Simulation summary

Task: estimate the DFT-PBE result for LaCo2Ge2 [I4/mmm].
Answer: shear modulus G 57.4 GPa and elastic modulus (E) 146 GPa

Q: What does DFT (r2SCAN) give for SrPd5H6 [P3m1]?
A: The volume per atom is 11.2 Å³ per atom.

Q: What does DFT-PBE give for Sr2S [P-3m1]?
A: The volumetric mass density is 3.08 g cm⁻³, the decomposition energy ΔEd (compound minus competing phases) is 108 meV atom⁻¹, the cohesive energy is 3.43 eV atom⁻¹ and the N(EF) is 0.60 per eV per atom.

Q: What does DFT-PBE give for LaCrN2 [P4/nmm]?
A: The volumetric mass density is 6.71 g cm⁻³, the decomposition energy ΔEd (compound minus competing phases) is 58 meV atom⁻¹, the cohesive energy is 5.61 eV atom⁻¹ and the N(EF) is 0.49 per eV per atom.

Task: estimate the DFT (r2SCAN) result for La2RuRhGe2 [P-4m2].
Answer: volumetric mass density 7.87 g cm⁻³, decomposition energy ΔEd (compound minus competing phases) 14 meV atom⁻¹, cohesive energy 5.42 eV atom⁻¹ and N(EF) 0.53 per eV per atom

Task: estimate the DFT-PBE result for C15 YPt2.
Answer: net magnetic moment μ 0.00 μB/atom

Q: What does DFT (r2SCAN) give for Cs2RbCoF6 [Fm-3m]?
A: The net magnetic moment μ is 0.00 μB/atom.

Experimentally, AgInS2 (I-42d) has a band gap of 1.87 eV (chalcopyrite, direct).
Q: What does an optimally tuned hybrid with spin-orbit coupling give for chalcopyrite silver indium disulfide [I-42d]?
A: The theoretical band gap is 1.78 eV.

As measured, HoAl2 (Fd-3m) has a density of 6.095 g/cm³ (X-ray density).
Q: What does DFT-PBEsol give for cubic Laves phase HoAl2?
A: The volumetric mass density is 6.21 g cm⁻³ and the N(EF) is 0.76 per eV per atom.

Task: estimate the r2SCAN+rVV10 result for Cs2Pd [P6_3/mmc].
Answer: volume per atom 38.7 Å³ per atom

In experiments on InN (P63mc), the density is 6.81 g/cm³ (298 K) and the cohesive energy is 3.86 eV per atom (heats of formation).
Task: estimate the DFT (r2SCAN) result for indium mononitride (InN).
Answer: volumetric mass density 6.86 g cm⁻³ and cohesive energy 3.69 eV atom⁻¹

Task: estimate the r2SCAN+U result for KLiUF8 [I-4].
Answer: net magnetic moment μ 0.00 μB/atom

Q: What does r2SCAN+rVV10 give for Na3Cu8Se8 [P4/mmm]?
A: The volumetric mass density is 5.27 g cm⁻³, the decomposition energy ΔEd (compound minus competing phases) is 31 meV atom⁻¹, the cohesive energy is 3.50 eV atom⁻¹ and the N(EF) is 0.48 per eV per atom.

Q: What does DFT (r2SCAN) give for Sr2Fe3O6Cl [P2_1]?
A: The E_form is -2.21 eV atom⁻¹.

Q: What does DFT (r2SCAN) give for KB2F7 [P2_12_12_1]?
A: The E_form is -3.14 eV atom⁻¹.

Q: What does DFT (r2SCAN) give for KAuTe [Cmme]?
A: The net magnetic moment μ is 0.00 μB/atom.